| crystal | case | functional | remark | ¹⁷O a_iso [MHz] | smallest-magnitude principal value of the ¹⁷O hyperfine tensor [MHz] | ¹⁷O hyperfine tensor eigenvalue of second-largest magnitude [MHz] | ¹⁷O HFC tensor principal value of greatest magnitude [MHz] |
|---|---|---|---|---|---|---|---|
| amorphous-phase InGaZnO4 | O atom (neighbours Zn at 1.92 Å (which has 4 O), In at 2.06 Å (5 O), In at 2.18 Å (6 O); 2.48 Å from the defect) at interstitial H (charge 0; as H on metal; nearest metals Zn at 1.7 Å, Zn at 1.8 Å, In at 2.4 Å, Zn at 2.5 Å and In at 3.2 Å) | LAK on r²SCAN geometries | a learned potential made the glass; this form is never the stable one in HSE06 | -24.1 | -5.9 | -6.5 | -60.0 |